Computed values

cubic silicon [Fd-3m], N_Si at the 90° Shockley partial, Burgers vector 1/6⟨112⟩, line along ⟨110⟩, glide plane (111), core structure: glide set, with the single-period reconstruction, one defect per 15.4 Å of line by r2SCAN (remark: this method missed its lab check; the clean core has a lower form, which was corrected for) => binding energy to the dislocation in charge state 0 (positive = attractive) 1.32 eV, binding energy to the dislocation in charge state +1 (positive = attractive) 1.28 eV, binding energy to the dislocation in charge state -1 (positive = attractive) 1.61 eV
cubic gallium(III) arsenide [F-43m], Mn substituting for Ga at the Ga core of an intrinsic (vacancy-type) Frank partial, Burgers vector 1/3⟨111⟩, line along ⟨110⟩, fault plane (111), lowest core structure found, one defect per 16.0 Å of line by dielectric-dependent r2SCAN hybrid on r2SCAN geometries (remark: the same calculation in r2SCAN missed its lab check in Si; includes the potential of a charged line, which depends on the cell) => binding energy to the dislocation in charge state -1 (positive = attractive) 0.59 eV
cubic silicon carbide [F-43m], Si-site Cu in the core of the 90° Si-core Shockley partial, Burgers vector 1/6⟨112⟩, line along ⟨110⟩, glide plane (111), core structure: glide set, with the double-period reconstruction, one defect per 12.3 Å of line by dielectric-dependent r2SCAN hybrid on r2SCAN geometries (remark: the same calculation in r2SCAN missed its lab check in Si) => binding energy to the dislocation in charge state 0 (positive = attractive) 2.86 eV
InP [F-43m], Ni on In's site at the P core of the 30° Shockley partial, Burgers vector 1/6⟨112⟩, line along ⟨110⟩, glide plane (111), core structure: glide set, with its core atoms paired along the line, one defect per 16.7 Å of line by HSE06 on r2SCAN geometries (remark: the same calculation in r2SCAN missed its lab check in Si; includes the potential of a charged line, which depends on the cell) => binding energy to the dislocation in charge state -1 (positive = attractive) 0.47 eV